DFT results

Ru(0001), with a quarter layer of O in hcp hollows (2×2), band of the rock of CH3 bonded to C (mixed with the twist of CH2 bonded to C and Zn; the 3rd highest in wavenumber of 4 such; 3 modes per cell) at the reacting site after the step ZnEt2 → ZnEt* + Et*, 1.0 nm² cell / rev-vdW-DF2 (remark: such values missed their lab check in r2SCAN+rVV10; the product may have lower forms) / intensity-weighted band centre (harmonic) 924 1/cm
α-cristobalite SiO2(101) surface with 4.9 single silanol groups per nm², band of the rock of CH3 bonded to Si (mixed with the antisymmetric Si-C stretch of CH3 bonded to Si; the 2nd highest in wavenumber of 3 such; 2 modes per cell) at the reacting site after the step O-H* + SiMe3(NMe2) → O-SiMe3* + HNMe2, A_cell = 1.6 nm² / PBEsol (remark: such values missed their lab check in r2SCAN+rVV10; the product may have lower forms) / intensity-weighted band centre (harmonic) 745 1/cm
amorphous InGaZnO4 surface model (OH coverage = 6.9 nm⁻²), band of the umbrella of CH3 bonded to C (mixed with the bend of CH bonded to two C and O; 2 modes per cell) at the reacting site after the step O-AlMe(OiPr)* + H2O → O-Al(OH)(OiPr)* + CH4 (earlier: AlMe2(OiPr) monomer binds at O-H and loses Me as CH4), A_cell = 1.2 nm² / r²SCAN+rVV10 (remark: such values missed their lab check in r2SCAN+rVV10; one small patch, and a learned potential made the glass; the product may have lower forms) / intensity-weighted band centre (harmonic) 1393 1/cm
GaAs (gallium arsenide), C_i, charge 0, Cs but nearly C2v symmetry, local vibrational mode: the 2nd highest of 2 / r²SCAN (remark: the ground state's spin is unsure) / wave number within the harmonic approximation 716 1/cm / harmonic vibrational frequency (64-site supercell, single k-point) 706 1/cm / harmonic vibrational wavenumber after ¹²C → ¹³C isotopic substitution of the defect's C 690 1/cm
adsorbate-free β-Si3N4(0001) surface, band of the rock of CH3 bonded to N (mixed with the antisymmetric deformation of CH3 bonded to N; the highest in wavenumber of 3 such; one mode per cell) at the reacting site after the step SiMe3(NMe2) → SiMe3* + NMe2*, A_cell = 1.5 nm² / r²SCAN+rVV10 (remark: such values missed their lab check in r2SCAN+rVV10; the product may have lower forms) / wave number (harmonic) 1313 1/cm / harmonic vibrational frequency upon H-to-D isotopic substitution 1242 1/cm
polar orthorhombic hafnium oxide (space group Pca2_1), C_O-N_O complex, charge +3, at a 3-fold site of O, C1 symmetry, local vibrational mode: the 2nd highest of 2 / RPBE at r²SCAN's lattice (remark: its lab check passed, but had no case like this; the structure may be metastable in r2SCAN) / wave number within the harmonic approximation 840 1/cm
otherwise H-saturated Si(110) surface, band of the bend of OH bonded to Si (mixed with the Si-O stretch of OH bonded to Si; motion of the slab's own bonds; one mode per cell) at the reacting site after the step H2O(g) → OH* + H* (at two bonded surface atoms (bare Si and bare Si)), A_cell = 1.3 nm² / PBEsol (remark: the product may have lower forms) / wave number (harmonic) 877 1/cm
α-Al2O3(0001) (hydroxylated, bridging OH: 15.3 nm⁻²), band of the bend of OH bonded to two Al (the 3rd highest in wavenumber of 3 such; one mode per cell) at the reacting site before the step O-H* + SiPh(OMe)3 → O-SiPh(OMe)2* + MeOH, A_cell = 1.4 nm² / r²SCAN+rVV10 (remark: such values missed their lab check in r2SCAN+rVV10; less sure, as it couples to atoms that were held) / wave number (harmonic) 764 1/cm / harmonic vibrational frequency upon H-to-D isotopic substitution 607 1/cm